Simulation summary

Formula, System, Functional, Remark, Ligand-uptake reaction energy [eV]
amorphous ZrF4, "reaction Zr(NMe2)3* + F* + HNMe2(g) → Zr(NMe2)4* + HF(g) at a top Zr atom (originally bonded to 6 F), 1.39 nm² cell", HSE06-D3(BJ)//r²SCAN+rVV10, not checked against measurements; a state may be metastable; one site of one small amorphous model, 2.06
"fluorinated monoclinic HfO2(-111), with 18.3 F per nm²", "reaction Hf* + PMe3(g) → Hf(PMe3)* at a top Hf atom (originally bonded to 6 F; already out on the surface, 6.3 Å from its lattice site), in a rebuilt form of the surface, 1.31 nm² cell", RPBE//r²SCAN+rVV10, "not checked against measurements; a state may be metastable; the surface has many rebuilt forms, and lower ones may exist; the surface is metastable, as it has a lower form", -0.34